Relaxed structures from a DFT study of Sr on Al's site in GaAlAs2 (P-4m2)

They can include metastable forms and reference structures, such as a clean host or a free molecule. Learned potentials proposed many of the starting structures, and made any amorphous part.

A periodic cell (Al11As24Ga12Sr, charge -1), relaxed in r2SCAN with forces of up to 0.11 eV/Å left:
48
Lattice="-4.0142 -8.0284 -5.6691 4.0142 -8.0284 5.6691 -8.0284 4.0142 5.6691" pbc="T T T"
Al -6.042 -6.011 -2.938
Sr -1.952 -6.51 -2.544
As -2.025 -12.157 -1.498
As -6.028 -7.988 -1.451
As -5.987 -4.026 -1.502
As -1.976 -3.913 -1.316
As -2.017 -8.845 -0.831
Ga -7.972 -3.955 -0.075
Ga -0.038 -12.044 -0.044
Ga -4.006 -3.925 -0.014
Ga 0.01 -3.931 0.022
Ga -4.109 -8.054 0.087
As -7.864 -1.942 1.247
As -0.119 -14.04 1.291
As -8.028 -5.967 1.383
As -4.021 -5.968 1.391
As 0.016 -5.995 1.367
As -3.973 -1.948 1.432
As 0.039 -1.942 1.443
As -4.106 -10.076 1.492
As 0.07 -10.107 1.473
Al -2.005 -10.026 2.791
Al -10.02 -6.124 2.824
Al -6.028 -6.002 2.806
Al -1.988 -5.984 2.771
Al -5.998 -1.954 2.766
Al -1.969 -1.974 2.827
Al -6.09 -10.06 2.876
As 1.985 -8.078 4.175
As -6.038 -8.006 4.214
As -1.978 -7.983 4.155
As -6.032 -3.977 4.196
As -2.003 -3.993 4.207
As -6.045 0.031 4.221
As -6.056 -12.057 4.262
Ga -3.974 -7.986 5.58
Ga 0.001 -8.009 5.626
Ga 3.944 -8.005 5.632
Ga -4.016 -3.989 5.63
Ga 0.004 -4.005 5.648
Ga -4.032 0.044 5.631
Ga -7.943 -4.072 5.755
As -4.026 -6.006 7.041
As -4.026 -1.985 7.046
As -0.058 -6.012 7.057
Al -5.982 -6.094 8.528
Al -2.044 -5.995 8.475
Al -6.027 -2.084 8.458

A periodic cell (Al11As24Ga12Sr, charge +1), relaxed in r2SCAN with forces of up to 0.17 eV/Å left:
48
Lattice="-4.0142 -8.0284 -5.6691 4.0142 -8.0284 5.6691 -8.0284 4.0142 5.6691" pbc="T T T"
Sr -2.695 -6.389 -3.037
Al -6.241 -5.924 -2.894
As -5.933 -7.954 -1.496
As -1.934 -4.054 -1.371
As -5.969 -4.004 -1.427
As -1.933 -12.339 -1.14
As -1.902 -8.441 -1.128
Ga -7.966 -8.001 -0.041
Ga -7.96 -3.957 0.032
Ga -3.921 -3.96 0.001
Ga -3.995 -8.056 0.068
As -0.792 -13.822 0.691
As -7.946 -6.036 1.417
As -3.949 -5.994 1.397
As 0.039 -5.956 1.436
As -8.004 -1.992 1.434
As -3.995 -1.976 1.432
As -4.044 -10.056 1.471
As 0.045 -9.975 1.521
As 0.065 -1.933 1.465
Al -2.019 -10.026 2.847
Al -9.925 -6.046 2.83
Al -5.933 -5.981 2.819
Al -1.968 -5.998 2.831
Al -6.017 -1.984 2.82
Al -1.982 -1.963 2.82
Al -6.041 -10.04 2.861
As 1.948 -8.134 4.148
As -5.879 -7.993 4.195
As -1.974 -8.007 4.212
As -5.97 -3.991 4.238
As -1.988 -3.975 4.218
As -5.992 -12.032 4.272
As -5.988 0.006 4.26
Ga -7.76 -7.741 5.641
Ga -3.909 -8.048 5.695
Ga -0.002 -8.042 5.651
Ga -7.889 -3.982 5.747
Ga -3.981 -4.009 5.667
Ga -0.083 -4.024 5.738
Ga -7.98 0.055 5.679
As -4.032 -6.02 7.073
As -0.192 -6.046 7.084
As -3.973 -1.987 7.061
Al -5.979 -6.153 8.535
Al -2.108 -6.024 8.549
Al -5.981 -2.09 8.461
Ga -4.085 -4.04 11.154

A periodic cell (Al11As24Ga12Sr, charge +1, atomic moments summing to 1.1 μB), relaxed in r2SCAN with forces of up to 0.15 eV/Å left:
48
Lattice="-4.0142 -8.0284 -5.6691 4.0142 -8.0284 5.6691 -8.0284 4.0142 5.6691" pbc="T T T"
Al -6.003 -6.045 -2.91
Al -2.049 -10.169 -2.815
As -5.993 -4.033 -1.483
As -2.048 -12.136 -1.383
As -6.074 -7.996 -1.414
As -2.01 -4.012 -1.393
As -2.123 -8.588 -0.962
Ga -8.035 -4.068 -0.141
Ga -0.037 -12.099 0.026
Ga -4.005 -4.011 -0.025
Ga -0.038 -3.955 -0.006
Ga -4.199 -8.052 0.143
Ga 0.007 -8.083 0.121
As -7.408 -1.924 0.9
As 0.018 -14.072 1.43
As -8.078 -5.968 1.435
As -4.058 -5.987 1.439
As -0.009 -5.981 1.387
As -3.922 -1.989 1.383
As 0 -1.98 1.445
As -4.105 -10.097 1.503
As 0.009 -10.113 1.48
Al -2.038 -10.024 2.82
Al 1.971 -6.06 2.814
Al -6.064 -5.991 2.833
Al -2.004 -5.945 2.775
Sr -9.45 -2.527 2.827
Al -5.877 -1.958 2.818
Al 2.013 -10.093 2.868
Al -6.104 -10.038 2.867
Al -1.978 -1.98 2.861
As -1.96 -7.95 4.128
As -6.097 -12.052 4.24
As 1.996 -8.05 4.217
As -6.083 -8.002 4.227
As -6.105 -3.975 4.226
As -2.052 -3.986 4.244
As -6.073 0.042 4.218
Ga -3.996 -7.863 5.491
Ga -0.004 -8.011 5.624
Ga 3.947 -8.008 5.681
Ga -4.066 -3.963 5.656
Ga -0.059 -4.026 5.68
Ga -4.08 0.036 5.651
As -4.049 -5.986 7.062
As -0.021 -6.032 7.08
As -4.061 -1.968 7.079
Al -2.032 -6.005 8.458

A periodic cell (Al11As24Ga12Sr, atomic moments summing to 0.6 μB), relaxed in r2SCAN with forces of up to 0.15 eV/Å left:
48
Lattice="-4.0142 -8.0284 -5.6691 4.0142 -8.0284 5.6691 -8.0284 4.0142 5.6691" pbc="T T T"
Al -6.017 -6.021 -2.929
Sr -1.983 -5.969 -2.148
As -2.01 -12.114 -1.463
As -6.019 -8.014 -1.463
As -6.018 -4.029 -1.472
As -2.005 -8.594 -1.103
As -2 -3.358 -1.041
Ga -8.021 -3.991 -0.046
Ga -4.092 -8.118 0.054
Ga -4.103 -3.918 0.061
As -0.012 -6.023 1.34
As -8.006 -2.009 1.341
As -0.016 -14.058 1.379
As 0.027 -10.119 1.449
As -8 -6.023 1.354
As -3.997 -6.022 1.367
As -4.066 -10.107 1.464
As -4.033 -1.926 1.471
As 0.047 -1.932 1.475
Al -6.074 -10.068 2.842
Al -2.006 -10.04 2.813
Al -9.974 -6.115 2.774
Al -6.021 -6.043 2.793
Al -1.992 -6.019 2.787
Al -6.07 -1.984 2.787
Al -1.987 -1.998 2.826
As -6.051 -12.068 4.232
As -6.024 -8.038 4.207
As -1.999 -8.019 4.181
As 2.003 -7.966 4.204
As -6.034 -4.022 4.187
As -2.001 -4.017 4.195
As -6.048 0.017 4.216
Ga -8.037 -8.084 5.636
Ga -3.994 -8.062 5.616
Ga -0.008 -8.009 5.625
Ga -4.017 -4.014 5.602
Ga -0.004 -4.032 5.632
Ga -4.016 -0.001 5.612
Ga 3.993 -7.997 5.653
Ga -7.959 -4.118 5.716
Ga -7.951 0.104 5.741
As -4.001 -6.024 7.01
As -4.019 -2.013 7.026
As -0.029 -6.023 7.062
Al -5.98 -5.927 8.418
Al -6.025 -2.008 8.426
Al -2.033 -6.011 8.468

A periodic cell (Al11As24Ga12Sr, atomic moments summing to 0.5 μB), relaxed in r2SCAN with forces of up to 0.19 eV/Å left:
48
Lattice="-4.0142 -8.0284 -5.6691 4.0142 -8.0284 5.6691 -8.0284 4.0142 5.6691" pbc="T T T"
Al -5.965 -6.102 -2.913
As -5.999 -4.106 -1.507
As -2.016 -12.011 -1.427
As -6.01 -8.04 -1.41
As -1.988 -7.995 -1.38
As -2.068 -3.481 -0.992
Ga -8.03 -4.196 -0.123
Ga -0.037 -12.11 0.01
Ga -3.983 -8.062 0.003
Ga -0.027 -8.088 0.027
Ga -4.151 -4.022 0.101
Ga 0.055 -3.936 0.117
As -7.396 -2.124 0.94
As 0.027 -14.087 1.395
As -4.008 -10.069 1.424
As 0.012 -10.087 1.438
As -8.024 -6.083 1.424
As -4.009 -6.055 1.439
As 0.039 -6.013 1.392
As -3.934 -1.985 1.479
As 0.089 -1.937 1.501
Al -6.011 -10.076 2.818
Al -1.999 -10.069 2.83
Al -6.014 -6.073 2.834
Al -1.957 -5.985 2.786
Sr -9.458 -1.478 2.785
Al 1.985 -9.914 2.857
Al -9.974 -5.956 2.917
Al -5.91 -2.05 2.868
Al -1.929 -2.017 2.875
As -1.928 -7.998 4.148
As -6.05 -12.098 4.203
As -6.035 -8.081 4.24
As 2.024 -7.93 4.247
As -6.043 -4.07 4.247
As -6.056 -0.021 4.243
As -2.001 -4.037 4.259
Ga -3.942 -8.04 5.523
Ga -8.026 -12.033 5.666
Ga 0.015 -8.039 5.662
Ga -4.032 -4.074 5.658
Ga 0.008 -4.049 5.679
Ga -4.01 -0.061 5.666
As -4.039 -6.113 7.087
As 0.003 -6.056 7.091
As -4.01 -2.065 7.079
Al -2.013 -6.067 8.473
Al -6.01 -1.943 8.492

A periodic cell (Al11As24Ga12Sr, charge -1), relaxed in r2SCAN with forces of up to 0.11 eV/Å left:
48
Lattice="-4.0142 -8.0284 -5.6691 4.0142 -8.0284 5.6691 -8.0284 4.0142 5.6691" pbc="T T T"
Al -6.042 -6.101 -2.946
Sr -1.968 -5.583 -2.53
As -2.035 -12.038 -1.486
As -6 -4.113 -1.507
As -6.01 -8.062 -1.447
As -1.983 -8.177 -1.289
As -2.01 -3.231 -0.859
Ga -0.058 -12.132 -0.053
Ga -7.996 -4.09 -0.084
Ga -4.008 -8.141 0.012
Ga 0.005 -8.136 0.044
Ga -4.102 -4.006 0.071
Ga 0.064 -3.955 0.093
As -7.887 -2.091 1.236
As -0.109 -14.129 1.289
As -4.049 -10.127 1.438
As 0.019 -10.148 1.427
As -8.026 -6.066 1.382
As -4.017 -6.084 1.392
As 0.01 -6.046 1.374
As -4.046 -1.998 1.495
As 0.081 -1.96 1.495
Al -6.058 -10.108 2.82
Al -2.003 -10.101 2.806
Al -6.029 -6.082 2.803
Al -1.991 -6.046 2.777
Al -6.06 -2.033 2.809
Al -1.981 -2.033 2.816
Al -9.984 -5.992 2.874
As -6.047 -12.115 4.212
As -6.045 -8.089 4.209
As -1.977 -8.055 4.154
As 1.988 -7.955 4.157
As -6.055 -4.069 4.213
As -2.014 -4.056 4.206
As -6.063 -0.029 4.228
Ga -3.977 -8.118 5.57
Ga 0.001 -8.079 5.63
Ga 3.97 -8.078 5.613
Ga -4.033 -4.071 5.616
Ga -0.009 -4.066 5.635
Ga -4.016 -0.042 5.622
As -4.042 -6.102 7.019
As -0.061 -6.076 7.048
As -4.024 -2.055 7.033
Al -2.058 -6.069 8.46
Al -6.017 -5.957 8.474
Al -6.026 -1.963 8.456

A periodic cell (Al11As24Ga12Sr, charge -1), relaxed in r2SCAN with forces of up to 0.16 eV/Å left:
48
Lattice="-4.0142 -8.0284 -5.6691 4.0142 -8.0284 5.6691 -8.0284 4.0142 5.6691" pbc="T T T"
Al -6.032 -6.06 -2.91
Sr -1.936 -5.566 -2.725
As -2.026 -11.97 -1.458
As -5.953 -4.072 -1.484
As -5.995 -8.011 -1.403
As -1.971 -8.078 -1.27
As -1.986 -3.344 -0.937
Ga -7.956 -4.082 -0.08
Ga -0.053 -12.077 -0.032
Ga -4.002 -12.039 0.01
Ga -3.992 -8.062 0.049
Ga 0.023 -8.074 0.069
Ga -4.057 -3.96 0.108
Ga 0.076 -3.913 0.126
As -0.177 -14.106 1.248
As -7.742 -2.072 1.208
As 0.023 -10.097 1.449
As -8 -6.028 1.423
As -3.992 -6.026 1.45
As 0.035 -5.995 1.413
As -4.022 -10.061 1.467
As -3.986 -1.948 1.519
As 0.096 -1.916 1.518
Al -1.987 -10.053 2.841
Al -6.003 -6.033 2.849
Al -1.959 -5.987 2.82
Al -6.031 -10.062 2.852
Al 2.004 -9.923 2.85
Al -9.966 -5.915 2.903
Al -5.992 -1.994 2.852
Al -1.946 -1.981 2.863
As -6.02 -12.079 4.235
As -6.024 -8.049 4.247
As -1.955 -8.003 4.185
As 1.992 -7.914 4.185
As -6.026 -4.021 4.256
As -1.994 -4.002 4.255
As -6.042 0.01 4.263
Ga -3.946 -8.071 5.6
Ga 0.019 -8.031 5.667
Ga -4.015 -4.036 5.667
Ga -4.003 -0.007 5.663
As -4.037 -6.07 7.071
As -0.046 -6.027 7.085
As -4.007 -2.016 7.082
Al -2.041 -6.036 8.489
Al -6.011 -1.908 8.494
Ga -4.054 -4.055 11.274

A periodic cell (Al11As24Ga12Sr, charge +1), relaxed in r2SCAN with forces of up to 0.18 eV/Å left:
48
Lattice="-4.0142 -8.0284 -5.6691 4.0142 -8.0284 5.6691 -8.0284 4.0142 5.6691" pbc="T T T"
Al -6.015 -6.006 -2.919
Sr -1.978 -5.991 -1.917
As -6.023 -8.02 -1.481
As -6.044 -4.013 -1.458
As -2 -12.144 -1.419
As -2.016 -8.685 -1.146
As -2.018 -3.299 -1.104
Ga -4.107 -8.146 0.029
Ga -8.035 -3.959 -0.014
Ga -4.118 -3.883 0.04
As -7.978 -6.034 1.332
As -3.974 -6.023 1.324
As -0.038 -6.027 1.293
As 0.007 -10.118 1.445
As -8.076 -2.001 1.416
As 0.045 -14.049 1.47
As -4.063 -10.116 1.464
As -4.038 -1.914 1.473
As 0.041 -1.935 1.462
Al -9.958 -6.178 2.707
Al -6.081 -10.058 2.837
Al -2.017 -10.032 2.826
Al -6.002 -6.052 2.772
Al -1.996 -6.03 2.78
Al -6.086 -1.99 2.782
Al -1.988 -2.003 2.819
As -6.041 -12.052 4.238
As -6.013 -8.037 4.207
As -2.013 -8.018 4.198
As -6.019 -4.033 4.169
As -1.995 -4.021 4.178
As -6.045 0.02 4.202
As 2.013 -7.953 4.261
Ga -4.006 -8.08 5.643
Ga -0.029 -7.995 5.64
Ga -4.005 -4.014 5.585
Ga -0.021 -4.039 5.638
Ga -4.014 -0.002 5.589
Ga -8.004 -11.972 5.689
Ga -7.998 -8.11 5.662
Ga -7.956 -4.151 5.671
Ga -7.96 0.134 5.698
As -3.982 -6.01 6.997
As -4.018 -2.012 7.01
As -0.029 -6.015 7.077
Al -5.974 -5.877 8.352
Al -6.032 -2.019 8.382
Al -2.033 -5.998 8.477

A periodic cell (Al23As48Ga24Sr, atomic moments summing to 0.5 μB), relaxed in r2SCAN:
96
Lattice="8.0284 0 -11.3381 4.0142 12.0426 -5.6691 8.0284 4.0142 11.3381" pbc="T T T"
Al 10.053 10.027 -14.159
Al 10.034 6.007 -14.148
As 10.033 12.049 -12.763
As 10.034 8.027 -12.744
Ga 8.025 3.989 -11.316
Ga 8.022 8.029 -11.328
Ga 12.035 8.024 -11.32
Ga 8.027 12.041 -11.331
Ga 11.97 11.965 -11.259
As 7.981 2.005 -9.939
As 8.026 6.022 -9.912
As 12.059 6.009 -9.925
As 8.013 10.041 -9.907
As 16.041 14.046 -9.941
As 12.008 9.986 -9.826
Al 10.046 6.168 -8.561
Al 6.037 6.029 -8.484
Al 6.016 10.047 -8.48
Al 14.056 10.027 -8.468
Al 9.994 10.082 -8.464
Al 14.055 14.047 -8.495
Sr 10.014 2.038 -7.823
As 6.027 4.006 -7.091
As 6.02 8.033 -7.073
As 14.056 8.022 -7.059
As 10.037 8.1 -7.063
As 6.026 12.046 -7.062
As 14.058 12.046 -7.076
As 10.05 12.072 -7.08
As 10.041 4.647 -6.712
Ga 4.009 8.034 -5.657
Ga 8.026 8.041 -5.655
Ga 16.066 12.043 -5.651
Ga 8.05 12.092 -5.653
Ga 12.049 12.061 -5.658
Ga 4.03 4 -5.647
Ga 7.956 4.115 -5.575
Ga 12.126 4.102 -5.579
Ga 12.05 8.049 -5.642
As 8.05 2.013 -4.267
As 8.047 10.054 -4.253
As 4.028 2 -4.232
As 3.999 6.021 -4.241
As 7.988 6.094 -4.15
As 12.09 6.089 -4.152
As 4.015 10.045 -4.244
As 16.058 10.041 -4.227
As 12.043 10.061 -4.231
As 12.088 14.057 -4.223
As 16.08 14.057 -4.235
Al 6.032 9.884 -2.882
Al 2.024 2.003 -2.808
Al 6.038 2.005 -2.838
Al 5.976 5.986 -2.792
Al 10.04 6.03 -2.797
Al 14.094 6.046 -2.766
Al 10.034 10.031 -2.821
Al 14.047 10.048 -2.824
Al 14.082 14.051 -2.819
As 2.016 4.008 -1.394
As 6.035 3.991 -1.419
As 10.038 4.009 -1.413
As 14.042 3.994 -1.428
As 6.009 7.953 -1.388
As 10.035 8.039 -1.392
As 14.053 8.065 -1.395
As 10.043 12.048 -1.422
As 14.047 12.05 -1.406
As 6.02 11.461 -1.08
Ga 4.041 3.965 0.012
Ga 8.032 4.003 0.009
Ga 12.049 4.016 0.006
Ga 16.037 4.038 0.007
Ga 8.026 8.006 0.021
Ga 12.048 8.029 0.023
Ga 12.043 12.042 0.016
Ga 8.102 11.95 0.078
As 4.044 2.011 1.426
As 8.015 6.006 1.442
As 12.001 6.021 1.436
As 12.059 10.038 1.445
As 12.042 14.053 1.436
As 8.072 9.972 1.51
Al 6.03 2.007 2.789
Al 14.04 6.018 2.784
Al 10.025 14.038 2.825
Al 6.011 6.023 2.853
Al 10.014 6.013 2.852
Al 10.081 10.007 2.891
As 6.029 4.008 4.251
As 10.034 4.012 4.265
As 10.047 8.006 4.286
As 10.036 12.04 4.257
Ga 8.029 4.018 5.687
Ga 8.037 8.024 5.702
As 8.044 6.021 7.121

A periodic cell (Al23As48Ga24Sr, charge -1), relaxed in r2SCAN:
96
Lattice="8.0284 0 -11.3381 4.0142 12.0426 -5.6691 8.0284 4.0142 11.3381" pbc="T T T"
Al 10.063 10.033 -14.162
As 10.044 8.024 -12.752
As 10.037 12.054 -12.768
Ga 8.037 8.016 -11.325
Ga 12.052 8.015 -11.322
Ga 8.033 12.035 -11.335
Ga 11.974 11.979 -11.241
As 7.831 2.036 -10.06
As 8.045 6.018 -9.903
As 12.029 6.009 -9.911
As 8.016 10.027 -9.911
As 16.046 14.049 -9.933
As 11.981 9.97 -9.833
Al 6.041 6.016 -8.494
Al 10.04 6.049 -8.467
Al 6.014 10.044 -8.494
Al 9.996 9.987 -8.463
Al 14.055 10.022 -8.504
Al 14.05 14.04 -8.51
Sr 10.014 1.562 -8.248
As 6.038 4.005 -7.085
As 6.026 8.031 -7.084
As 14.05 8.018 -7.081
As 6.028 12.045 -7.074
As 10.062 12.006 -7.122
As 14.061 12.036 -7.094
As 10.052 4.161 -7
As 10.012 8.036 -7.044
Ga 8.059 4.073 -5.654
Ga 4.026 8.032 -5.653
Ga 12.04 8.026 -5.656
Ga 12.048 12.042 -5.682
Ga 16.07 12.037 -5.673
Ga 8.084 12.075 -5.688
Ga 4.045 3.989 -5.649
Ga 12.037 4.07 -5.641
Ga 8.015 8.029 -5.636
As 8.039 2.018 -4.263
As 12.028 10.046 -4.256
As 4.031 1.987 -4.23
As 4.016 6.008 -4.246
As 8.008 6.041 -4.205
As 12.069 6.048 -4.198
As 16.058 10.037 -4.244
As 4.032 10.053 -4.245
As 8.023 10.059 -4.242
As 12.123 14.039 -4.248
As 16.096 14.048 -4.25
Al 14.032 10.054 -2.856
Al 2.019 2.004 -2.821
Al 6.045 1.967 -2.841
Al 6.016 5.934 -2.828
Al 2.011 6.016 -2.829
Al 10.036 6.029 -2.824
Al 14.068 6.033 -2.808
Al 6.028 9.884 -2.818
Al 10.027 10.041 -2.831
Al 14.102 14.044 -2.829
As 14.024 3.98 -1.463
As 2.015 4.016 -1.416
As 6.049 3.959 -1.442
As 10.037 4.009 -1.428
As 6.015 7.888 -1.417
As 10.028 8.036 -1.414
As 14.031 8.068 -1.447
As 14.063 12.04 -1.416
As 10.04 12.054 -1.426
As 6.025 11.278 -0.886
Ga 4.055 4.017 -0.023
Ga 8.036 3.999 0.001
Ga 12.042 4.015 -0.008
Ga 16.008 4.034 -0.036
Ga 8.019 8.02 0.012
Ga 12.037 8.032 0
Ga 16.028 8.054 -0.032
Ga 12.047 12.037 -0.001
Ga 8.1 11.971 0.096
As 4.199 2.033 1.314
As 8 6.005 1.424
As 11.972 6.019 1.419
As 12.062 10.031 1.435
As 12.037 14.042 1.426
As 8.111 9.972 1.524
Al 6.087 2.016 2.792
Al 6 6.008 2.841
Al 9.993 6.003 2.84
Al 13.994 6.032 2.786
Al 10.014 14.022 2.812
Al 10.098 9.975 2.908
As 6.017 4.005 4.254
As 10.036 4.004 4.258
As 10.06 7.975 4.297
As 10.054 12.029 4.253
Ga 8.019 4.01 5.673
Ga 8.029 8.02 5.683
As 8.039 6.013 7.106

A periodic cell (Al23As48Ga24Sr, charge +1), relaxed in r2SCAN:
96
Lattice="8.0284 0 -11.3381 4.0142 12.0426 -5.6691 8.0284 4.0142 11.3381" pbc="T T T"
Al 10.048 10.083 -14.182
As 10.062 8.082 -12.755
As 10.107 12.123 -12.819
As 14.14 11.789 -12.536
Ga 8.292 4.344 -11.359
Ga 12.046 8.014 -11.301
Ga 8.069 8.132 -11.324
Ga 12.089 11.996 -11.279
As 12.008 6.008 -9.894
As 12.019 9.998 -9.866
As 8.054 10.122 -9.91
As 16.02 14.005 -9.922
As 8.06 6.178 -9.839
Sr 9.315 1.676 -8.77
Al 10.036 10.03 -8.461
Al 14.046 10.012 -8.471
Al 6.028 10.073 -8.508
Al 14.03 14.009 -8.494
Al 10.068 6.032 -8.394
As 6.046 4.044 -7.078
As 10.032 4.006 -7.088
As 14.039 8.007 -7.06
As 6.053 8.071 -7.09
As 10.067 12.016 -7.055
As 14.046 12.014 -7.055
As 6.049 12.08 -7.075
As 10.039 8.058 -7.035
Ga 4.05 0.072 -5.69
Ga 12.003 3.979 -5.676
Ga 4.047 8.098 -5.676
Ga 4.034 4.037 -5.646
Ga 8.092 4.041 -5.649
Ga 8.037 8.041 -5.628
Ga 12.048 8.008 -5.63
Ga 12.065 12.014 -5.608
Ga 16.045 12.022 -5.639
Ga 8.082 12.091 -5.622
As 4.051 6.08 -4.263
As 4.044 2.037 -4.224
As 8.027 1.999 -4.25
As 8.011 6.03 -4.223
As 12.011 5.99 -4.24
As 12.074 9.973 -4.153
As 16.073 9.998 -4.206
As 8.029 10.051 -4.227
As 4.039 10.15 -4.241
As 12.041 14.021 -4.201
As 16.051 14.025 -4.218
Al 14.015 5.912 -2.872
Al 2.059 6.094 -2.855
Al 6.053 1.977 -2.806
Al 6.028 5.989 -2.813
Al 10.014 5.999 -2.818
Al 6.051 9.98 -2.77
Al 10.021 10.029 -2.798
Al 14.108 10.041 -2.775
Al 10.001 14.034 -2.828
Al 14.045 14.018 -2.808
As 13.917 3.885 -1.515
As 2.139 4.067 -1.484
As 6.039 3.988 -1.423
As 9.989 3.98 -1.423
As 6 7.962 -1.397
As 9.975 8.012 -1.415
As 10.04 12.03 -1.394
As 14.068 12.016 -1.358
As 14.012 7.788 -1.235
Ga 8.009 3.976 0.027
Ga 11.967 3.954 -0.004
Ga 7.992 8.003 0.042
Ga 12.031 12.021 0.021
Ga 4.096 3.978 0.055
Ga 11.899 8.004 0.071
Ga 8.1 11.955 0.102
As 15.233 6.324 0.659
As 7.948 5.984 1.443
As 11.82 5.967 1.423
As 12.032 14.016 1.449
As 4.004 2.012 1.454
As 8.063 9.963 1.517
As 12.03 10.018 1.454
Al 13.803 6.132 2.781
Al 9.984 13.924 2.793
Al 5.967 5.997 2.866
Al 9.895 5.97 2.898
Al 10.053 9.966 2.914
Al 14.033 10.061 2.855
As 6.003 3.989 4.271
As 10.025 3.97 4.293
As 10.036 7.969 4.311
As 10.037 11.993 4.293
Ga 8 3.971 5.693
Ga 8.01 7.998 5.697
As 8.018 5.99 7.11
Al 10.037 6.028 8.491
Ga 7.918 3.998 11.12

A periodic cell (Al23As48Ga24Sr, atomic moments summing to 0.6 μB), relaxed in r2SCAN:
96
Lattice="8.0284 0 -11.3381 4.0142 12.0426 -5.6691 8.0284 4.0142 11.3381" pbc="T T T"
Al 10.036 6.011 -14.15
Al 10.053 10.029 -14.157
As 10.032 12.048 -12.76
As 10.036 8.027 -12.745
Ga 8.023 3.992 -11.314
Ga 8.025 8.036 -11.328
Ga 12.034 8.024 -11.317
Ga 11.977 11.956 -11.263
As 7.975 2 -9.947
As 8.028 6.029 -9.915
As 12.051 6.008 -9.921
As 8.019 10.043 -9.904
As 16.039 14.042 -9.936
As 12.004 9.982 -9.826
Al 10.041 6.186 -8.55
Al 6.036 6.032 -8.487
Al 6.017 10.049 -8.484
Al 14.052 10.031 -8.465
Al 9.996 10.084 -8.46
Al 14.053 14.05 -8.491
Sr 10.007 2.035 -7.826
As 6.022 4.01 -7.094
As 6.023 8.035 -7.078
As 14.06 8.023 -7.06
As 6.026 12.045 -7.066
As 14.062 12.048 -7.075
As 10.049 12.076 -7.08
As 10.03 8.119 -7.048
As 10.044 4.648 -6.714
Ga 4.013 0.002 -5.659
Ga 8.048 12.089 -5.652
Ga 12.05 12.053 -5.66
Ga 4.031 3.998 -5.644
Ga 7.955 4.105 -5.582
Ga 12.126 4.101 -5.575
Ga 8.021 8.044 -5.649
Ga 12.052 8.048 -5.644
Ga 16.068 12.043 -5.648
As 8.054 2.005 -4.271
As 4.008 10.031 -4.258
As 4.025 1.998 -4.227
As 4.004 6.015 -4.24
As 7.986 6.084 -4.157
As 16.058 10.04 -4.226
As 8.044 10.054 -4.247
As 12.039 10.053 -4.233
As 12.088 14.05 -4.235
As 16.078 14.052 -4.231
As 12.09 6.088 -4.15
Al 6.023 9.883 -2.887
Al 2.02 2.006 -2.807
Al 6.04 2.007 -2.841
Al 5.977 5.982 -2.79
Al 10.037 6.03 -2.798
Al 14.098 6.051 -2.768
Al 10.034 10.035 -2.817
Al 14.044 10.05 -2.827
Al 14.076 14.055 -2.819
As 2.012 4.012 -1.396
As 6.037 3.986 -1.416
As 10.043 4.012 -1.41
As 14.039 3.999 -1.428
As 6.011 7.95 -1.386
As 10.04 8.037 -1.392
As 14.057 8.069 -1.398
As 10.042 12.049 -1.415
As 14.053 12.051 -1.411
As 6.026 11.454 -1.086
Ga 4.038 3.968 0.012
Ga 8.035 4.005 0.01
Ga 12.05 4.016 0.013
Ga 16.036 4.035 0.004
Ga 8.03 8.014 0.022
Ga 12.053 8.03 0.024
Ga 12.048 12.041 0.013
Ga 8.098 11.95 0.081
As 4.056 2.01 1.423
As 8.012 6.009 1.436
As 11.999 6.02 1.436
As 12.054 10.037 1.444
As 12.039 14.046 1.435
As 8.074 9.973 1.519
Al 6.04 2.007 2.793
Al 14.037 6.019 2.785
Al 10.024 14.045 2.827
Al 6.01 6.026 2.852
Al 10.011 6.015 2.85
Al 10.082 10.002 2.899
As 6.029 4.01 4.252
As 10.036 4.015 4.264
As 10.051 7.999 4.291
As 10.032 12.043 4.252
Ga 8.032 4.013 5.687
Ga 8.039 8.027 5.703
Ga 12.038 12.039 5.672
As 8.044 6.018 7.114
